First-principles data

gas-phase reaction Te(SH)2 → Te(SH) + SH by a collision-limit estimate on r²SCAN-D4//PBE0-D3(BJ) (remark: not checked against measurements) → upper-limit estimate of log10(k∞ / s⁻¹) at T = 200 °C -6.1, upper-limit estimate of log10(k∞ / s⁻¹) at T = 300 °C -2.0, upper-limit estimate of log10(k∞ / s⁻¹) at T = 400 °C 0.9